Compound; Symmetry; Functional; Result
K2BH4; P21/m; the RPA on a reaction (on r2SCAN's orbitals); reaction energy for H2 release in the random phase approximation 1.05 eV per molecule
TiTa8; I4/mmm; r²SCAN; mean atomic volume 17.9 Å³/atom